Simulation summary

crystal  case  functional  remark  lg(r$_{net}$ / s⁻¹) per site, competing pathways excluded, T = 150 °C  lg(r$_{net}$ / s⁻¹) per site, competing pathways excluded, T = 250 °C  lg(r$_{net}$ / s⁻¹) per site, competing pathways excluded, T = 350 °C  lg(r$_{net}$ / s⁻¹) per site, competing pathways excluded, T = 450 °C
a-SiO$_2$ (4.1 OH/nm²)  reaction O-H* + IMe → O* and (IMe·H)* (IMe = 1,3-dimethylimidazol-2-ylidene), 1.45 nm² cell, gas at 10 Pa  transition-state theory on optB88-vdW//r2SCAN+rVV10  r2SCAN+rVV10 missed its lab check on sticking probabilities; no saddle was found; one patch of a glass that a learned potential made; the product can fall back, so it assumes a further step that takes 1 s; the reference surface relaxed to a lower form; the slab has a lower form  4.4  4.4  4.2  2.4